compound  space group  case  theory  remark  result
tetragonal ScPd2Cu  I4/mmm  (1 0 0) surface, film thickness 8.0 Å  BEEF-vdW  doubtful  density of electronic states g(E) within roughly 0.2 eV on either side of the Fermi level 0.509 states/eV per atom
Y4GeBiTe2  P2/m  -  PET-MAD-S 1.6 (machine-learned potential)  -  atomic volume 29 Å³/atom
Al8Si  I4/mmm  (101) surface, 10.8 Å film  r²SCAN  -  surface energy σ 1.1 J m-2
Rb2ReCl6  Fm-3m  (111) surface, 23.0 Å film  HSE  not the ground state  ⟨dNN⟩ 2.628 Å; vertical distance between the film's topmost and bottommost nuclei 20.41 Å; shortest interatomic distance 2.353 Å